Compound  Symmetry  System  Theory  Remark  Result
intermetallic EuCa2Sn4  Immm  -  GGA-PBEsol  -  magnetization M 1.00 μB/atom
intermetallic Pd3Cd  Pm-3m  -  r²SCAN  -  bulk modulus B0 154 GPa
WCrO6 (tungsten chromium oxide)  -  2D form, fixed WMoO6 cell  GGA-PBEsol  doubtful  E_vac − E_CBM 8.26 eV
SrCa2Pd9  R-3m  -  GGA-PBEsol  -  cell volume per atom 18.2 A^3/atom
GaB3NP3  Pm  -  BEEF-vdW  -  E_form -0.02 eV per atom
Ag2CuAu9  C2/m  -  GGA-PBEsol  without LO-TO splitting  ω_max(Γ) 166 cm-1
intermetallic BaSr2Cu4  Immm  -  PET-OMat-S (machine-learned potential)  -  G_Hill 15.34 GPa; polycrystalline Young's modulus (Hill) 39.38 GPa; ν_VRH 0.284; longitudinal wave velocity of the polycrystalline aggregate 3.186 km/s; aggregate shear-wave velocity VS 1.750 km/s; Debye temperature ΘD from the average sound velocity 194.0 K
MnNi5In4  P4/mmm  -  LDA  -  magnetization M 0.39 μB/atom